{"formula": "tetragonal CsCu4S3", "sg": "P4/mmm", "case": "S-site Cl (Cl_S) (8-fold site), doped with 16.7% chlorine", "xc": "r2SCAN meta-GGA", "remark": "doubtful: the average over energy may be far from the value at the Fermi level itself, and can even change the other way", "DOS within ~0.4 eV of EF [states/eV per atom]": 0.406}
{"formula": "Hf3TiPd2", "sg": "P4mm", "case": "neutral Pd vacancy (8-fold site), 24-atom cell", "xc": "r2SCAN meta-GGA", "DOS within ~0.4 eV of EF [states/eV per atom]": 0.729}
{"formula": "tetragonal La2AgZn4Ge3", "sg": "P-4m2", "case": "neutral missing Zn atom (v_Zn) (site 3 of 3), 30 atoms per supercell", "xc": "HSE06 hybrid DFT", "DOS within ~0.4 eV of EF [states/eV per atom]": 0.287}
{"formula": "Ta2AlC MAX phase", "sg": "P63/mmc", "xc": "rVV10", "DOS within ~0.4 eV of EF [states/eV per atom]": 0.313}
{"formula": "Ru2CuAl3", "sg": "P4/nmm", "case": "neutral C interstitial, 24-atom cell", "xc": "DFT (PBEsol)", "DOS within ~0.4 eV of EF [states/eV per atom]": 0.385}
{"formula": "orthorhombic Sr2Pt5Ag5", "sg": "Pmmm", "case": "Pt-site Ni (Ni_Pt) (next to 5 Ag and 3 Pt), site fraction 1/10", "xc": "r²SCAN+rVV10", "DOS within ~0.4 eV of EF [states/eV per atom]": 0.404}
{"formula": "2H-tantalum(IV) sulfide", "case": "S-site Sn (Sn_S), site fraction 1/16", "xc": "HISS", "remark": "doubtful: the average over energy may be far from the value at the Fermi level itself, and can even change the other way", "DOS within ~0.4 eV of EF [states/eV per atom]": 0.319}
{"formula": "A15 Mo3Sn", "sg": "Pm-3n", "case": "Mo-site Sc (Sc_Mo), site fraction 1/24", "xc": "r²SCAN+D3(BJ)-ATM", "DOS within ~0.4 eV of EF [states/eV per atom]": 0.529}
{"formula": "Sn5Ge2Si5", "sg": "P3m1", "case": "neutral Si-on-Ge antisite (site 2 of 2), 36-atom cell", "xc": "r²SCAN+SOC", "DOS within ~0.4 eV of EF [states/eV per atom]": 0.070}
{"formula": "tetragonal ScRhPt2", "sg": "P4/mmm", "case": "Sc-site Ta (Ta_Sc), site fraction 1/8", "xc": "r2SCAN meta-GGA", "DOS within ~0.4 eV of EF [states/eV per atom]": 0.715}
{"formula": "tetragonal YTi2Pd9", "sg": "P4/mmm", "xc": "r2SCAN meta-GGA", "DOS within ~0.4 eV of EF [states/eV per atom]": 0.269}
{"formula": "orthorhombic TiMo2NbS8", "sg": "Imm2", "case": "neutral O in an interstitial position (O_i), 24 atoms per supercell", "xc": "r²SCAN+D3(BJ)", "DOS within ~0.4 eV of EF [states/eV per atom]": 0.161, "degree of spin polarisation around EF [%]": -7.62, "M_tot per cell [Bohr magnetons]": 1.944, "largest on-site spin moment [Bohr magnetons]": 0.413}
{"formula": "MnP-type tungsten phosphide", "case": "W-site Pb (Pb_W), site fraction 1/16", "xc": "TM", "DOS within ~0.4 eV of EF [states/eV per atom]": 0.498}
{"formula": "orthorhombic IrCuIn4", "sg": "Fmmm", "case": "Cu-site Ag (Ag_Cu), site fraction 1/4", "xc": "r2SCAN meta-GGA", "DOS within ~0.4 eV of EF [states/eV per atom]": 0.483}
{"formula": "tetragonal MgYPd5P2", "sg": "P4/mmm", "case": "neutral missing Mg atom (v_Mg), 36 atoms per supercell", "xc": "HISS", "DOS within ~0.4 eV of EF [states/eV per atom]": 0.184}
{"formula": "B2 PdCu", "sg": "Pm-3m", "case": "Na substituting for Pd, 1 in 16", "xc": "DFT (PBEsol)", "remark": "doubtful: the average over energy may be far from the value at the Fermi level itself, and can even change the other way", "DOS within ~0.4 eV of EF [states/eV per atom]": 0.795}
{"formula": "Fe2Pt3", "sg": "Fdd2", "xc": "DFT (PBEsol)", "DOS within ~0.4 eV of EF [states/eV per atom]": 0.873, "degree of spin polarisation around EF [%]": -42.85, "largest on-site spin moment [Bohr magnetons]": 3.021}
{"formula": "hexagonal Zr2V3Pt", "sg": "P6_3/mmc", "xc": "WC", "DOS within ~0.4 eV of EF [states/eV per atom]": 1.039}
{"formula": "trigonal Sr2YS3", "sg": "P-3m1", "case": "neutral Xe in an interstitial position (Xe_i), 24 atoms per supercell", "xc": "HSE12s+SOC", "DOS within ~0.4 eV of EF [states/eV per atom]": 0.218}
{"formula": "TaV5C6", "sg": "C2/m", "case": "neutral V vacancy (site 3 of 3), 36-atom cell", "xc": "DFT (PBEsol)", "DOS within ~0.4 eV of EF [states/eV per atom]": 0.468}
{"formula": "CsCl-type CaPd", "xc": "r²SCAN+SOC", "DOS within ~0.4 eV of EF [states/eV per atom]": 0.350}
{"formula": "tetragonal Sc3Ru2Cu", "sg": "P4/mmm", "xc": "DFT-LDA", "DOS within ~0.4 eV of EF [states/eV per atom]": 0.558}
{"formula": "cubic Sr3AlO", "sg": "Pm-3m", "case": "neutral H in an interstitial position (H_i), 40 atoms per supercell", "xc": "revTPSS", "DOS within ~0.4 eV of EF [states/eV per atom]": 0.620}
{"formula": "rhombohedral CaPd2NiGa4", "sg": "R-3m", "case": "Pd-site Co (Co_Pd), site fraction 1/8", "xc": "DFT (PBEsol)", "DOS within ~0.4 eV of EF [states/eV per atom]": 0.435}
{"formula": "tetragonal Y2CuNi3Ge4", "sg": "P-4m2", "xc": "DFT-LDA", "DOS within ~0.4 eV of EF [states/eV per atom]": 0.466}
{"formula": "orthorhombic VRuFePt", "sg": "Pmmm", "case": "neutral missing vanadium atom (Va_V), 32 atoms per supercell", "xc": "r²SCAN+rVV10", "remark": "doubtful", "DOS within ~0.4 eV of EF [states/eV per atom]": 0.792, "degree of spin polarisation around EF [%]": -38.35, "M_tot per cell [Bohr magnetons]": 23.33, "largest on-site spin moment [Bohr magnetons]": 3.231}
{"formula": "orthorhombic Cu4TeSe5", "sg": "Pmmn", "xc": "HSE06 hybrid DFT", "DOS within ~0.4 eV of EF [states/eV per atom]": 0.467}
{"formula": "YPt2Zn", "sg": "P4/mmm", "case": "neutral Y vacancy, 32-atom cell", "xc": "HSE06 hybrid DFT", "DOS within ~0.4 eV of EF [states/eV per atom]": 0.248}
{"formula": "tetragonal Rh5InAl4", "sg": "P4/mmm", "xc": "OFR2", "DOS within ~0.4 eV of EF [states/eV per atom]": 0.262}
{"formula": "Ti6PdSb", "sg": "Pm-3", "xc": "LAK", "DOS within ~0.4 eV of EF [states/eV per atom]": 1.014}
{"formula": "orthorhombic platinum silicide", "case": "Si-site Ag (Ag_Si), site fraction 1/16", "xc": "optPBE-vdW", "DOS within ~0.4 eV of EF [states/eV per atom]": 0.235}
{"formula": "tetragonal Y2TiPt3Al4", "sg": "P-4m2", "xc": "optB88-vdW", "DOS within ~0.4 eV of EF [states/eV per atom]": 0.691}